DFT results

Compound; Symmetry; System; Functional; Remark; Substitution energy [eV]
Mo₃B₂; P4/mbm, tetragonal; Li on the Mo site (12-fold site), sublattice concentration 1/18; DFT (PBEsol); doubtful; -0.03
YPtCuGa₂; P4/nmm, tetragonal; Pd on the Pt site, sublattice concentration 1/6; PET-OMAD-S (machine-learned potential); doubtful: it relaxed to a cell whose proportions differ from the given one's by over 8%; 0.38
Cr₃Al; Pm3̄n, cubic; Pb on the Al site, sublattice concentration 1/8; SevenNet-0 (machine-learned potential); -; 2.75
Ga3Al5P4As4; P1; Sn substituting for Ga (site 3 of 3), 1 in 6; r2SCAN meta-GGA; doubtful; 1.83
cadmium indate; I4₁/amd, tetragonal; Tl on the Cd site, sublattice concentration 1/4; DFT (PBEsol); -; 1.13
Cu₂C₃S₃; P1̄, triclinic; Pd on the Cu site (site 3 of 3), sublattice concentration 1/8; DFT (PBEsol); -; -0.01
FrNa₂Cu₃P₂; R3̄m, rhombohedral; Cs on the Fr site, sublattice concentration 1/4; r2SCAN meta-GGA; -; -0.16
Hg₂Zn₄S₃Se₃; P1, triclinic; Mg on the Zn site (site 2 of 4), sublattice concentration 1/8; r2SCAN meta-GGA; -; -1.34
Sc₂CoPt₃Si₄; P4̄m2, tetragonal; Ga on the Si site (site 3 of 3), sublattice concentration 1/16; HSE06 hybrid DFT; doubtful: it includes the strain energy of another functional's geometry; 0.86
LaNi₂Al₃; P6/mmm, hexagonal; Y on the La site, sublattice concentration 1/9; r2SCAN meta-GGA; -; -0.34
Sn3Ge5; Cm; Sb substituting for Sn (site 3 of 3), 1 in 12; r2SCAN meta-GGA; doubtful; 0.47
VRuGa; I4mm, tetragonal; Mo on the vanadium site, sublattice concentration 1/9; r2SCAN meta-GGA; -; 0.70
magnesium aluminate; I4₁/amd, tetragonal; Sb on the Al site, sublattice concentration 1/8; r2SCAN meta-GGA; -; 8.07
CsGaP; Immm, orthorhombic; Ge on the P site, sublattice concentration 1/10; PET-OMAD-S (machine-learned potential); -; 1.29
HfS₂Cl₂; -; Te on the Cl site in a sheet, sublattice concentration 1/12; DFT-LDA; doubtful: it includes the strain energy of another functional's geometry; 3.41
Mg₂LaPt₂; P2/m, monoclinic; Ca on the Mg site, sublattice concentration 1/12; PET-OMAD-S (machine-learned potential); -; 0.40
HfTiS2Se2; C2/m; N substituting for S, 1 in 12; rVV10; -; 0.99
Ca₄Zr₃TaN₈; R3̄m, rhombohedral; W on the Zr site, sublattice concentration 1/6; BEEF-vdW; doubtful: it includes the strain energy of another functional's geometry; 3.67
Mo₃Ni; Pm3̄n, cubic; Pb on the Mo site, sublattice concentration 1/24; r2SCAN+SOC; -; 2.11
Mg₄La₂AuAg; Amm2, orthorhombic; Sn on the Mg site (next to 2 Ag, 1 Au, 5 La and 4 Mg), sublattice concentration 1/16; mBEEF; doubtful: it includes the strain energy of another functional's geometry; -0.63
Pt₅Ni₇; C2/m, monoclinic; Cu on the Ni site (site 2 of 3), sublattice concentration 1/21; DFT (PBEsol); -; -0.02
Sr₂Zn₅Ge₃; Cmm2, orthorhombic; Li on the Zn site (next to 1 Ge and 4 Zn), sublattice concentration 1/15; DFT-LDA; doubtful: it includes the strain energy of another functional's geometry; 0.27
PdFeCl₄; I4̄, tetragonal; Cr on the Fe site, sublattice concentration 1/4; PET-OMat-S (machine-learned potential); -; -0.21
CsMo₃S₃; P6₃/m, hexagonal; Sb on the Mo site, sublattice concentration 1/12; DFT (PBEsol); -; 3.57